Formula	Space group	Theory	Result
Ta3TeBr4Cl3	P3m1	r2SCAN+rVV10	mean net atomic charge of Ta from Bader analysis 1.53 e; mean net atomic charge of Te from Bader analysis -0.42 e; mean net atomic charge of Br from Bader analysis -0.59 e; mean net atomic charge of Cl from Bader analysis -0.61 e
In6ZrSc	P4/mmm	r2SCAN meta-GGA	mean net atomic charge of Sc from Bader analysis 1.37 e; mean net atomic charge of Zr from Bader analysis 1.15 e; mean net atomic charge of In from Bader analysis -0.42 e
K3UCl6	P21/c	r2SCAN+U	mean net atomic charge of K from Bader analysis 0.87 e; mean net atomic charge of U from Bader analysis 2.13 e; mean net atomic charge of Cl from Bader analysis -0.79 e
PaNiCu2O6	C2/c	r2SCAN+U	mean net atomic charge of Cu from Bader analysis 1.20 e; mean net atomic charge of Ni from Bader analysis 1.44 e; mean net atomic charge of Pa from Bader analysis 2.98 e; mean net atomic charge of O from Bader analysis -1.14 e
LaTl3Sb2Te6	C2/m	r2SCAN+rVV10	mean net atomic charge of Tl from Bader analysis 0.45 e; mean net atomic charge of La from Bader analysis 1.71 e; mean net atomic charge of Sb from Bader analysis 0.68 e; mean net atomic charge of Te from Bader analysis -0.74 e
Sn6Mg5	C2/m	r2SCAN meta-GGA	mean net atomic charge of Mg from Bader analysis 1.50 e; mean net atomic charge of Sn from Bader analysis -1.25 e
GdCd4O10B3	Cm	r2SCAN meta-GGA	mean net atomic charge of Gd from Bader analysis 2.20 e; mean net atomic charge of Cd from Bader analysis 1.37 e; mean net atomic charge of B from Bader analysis 2.40 e; mean net atomic charge of O from Bader analysis -1.49 e
Al5Cu12Y2	R-3m	r2SCAN meta-GGA	mean net atomic charge of Y from Bader analysis 1.75 e; mean net atomic charge of Cu from Bader analysis -0.71 e; mean net atomic charge of Al from Bader analysis 1.08 e
Ga3PdLa3Ge2	P-62m	r2SCAN meta-GGA	mean net atomic charge of La from Bader analysis 1.40 e; mean net atomic charge of Pd from Bader analysis -1.03 e; mean net atomic charge of Ga from Bader analysis -0.20 e; mean net atomic charge of Ge from Bader analysis -1.29 e
Bi2CdU	P4/mmm	r2SCAN+rVV10	mean net atomic charge of U from Bader analysis 1.34 e; mean net atomic charge of Cd from Bader analysis -0.02 e; mean net atomic charge of Bi from Bader analysis -0.66 e
MnMgK2Cl6	R-3m	r2SCAN+U+rVV10	mean net atomic charge of K from Bader analysis 0.90 e; mean net atomic charge of Mg from Bader analysis 1.74 e; mean net atomic charge of Mn from Bader analysis 1.45 e; mean net atomic charge of Cl from Bader analysis -0.83 e
Ga2MgLa3	P4/mmm	r2SCAN meta-GGA	mean net atomic charge of La from Bader analysis 1.07 e; mean net atomic charge of Mg from Bader analysis -0.46 e; mean net atomic charge of Ga from Bader analysis -1.37 e
Mg2Ca3Sr2	Cmmm	r2SCAN meta-GGA	mean net atomic charge of Sr from Bader analysis 0.79 e; mean net atomic charge of Ca from Bader analysis 0.71 e; mean net atomic charge of Mg from Bader analysis -1.86 e
Tl6TeS2	P31m	r2SCAN+rVV10	mean net atomic charge of Tl from Bader analysis 0.44 e; mean net atomic charge of Te from Bader analysis -0.74 e; mean net atomic charge of S from Bader analysis -0.97 e
W2Ti3O12	Pbcn	r2SCAN meta-GGA	mean net atomic charge of Ti from Bader analysis 2.30 e; mean net atomic charge of W from Bader analysis 3.25 e; mean net atomic charge of O from Bader analysis -1.12 e
MoIn2Ba3O9	P-3m1	r2SCAN meta-GGA	mean net atomic charge of Ba from Bader analysis 1.60 e; mean net atomic charge of In from Bader analysis 1.97 e; mean net atomic charge of Mo from Bader analysis 2.85 e; mean net atomic charge of O from Bader analysis -1.29 e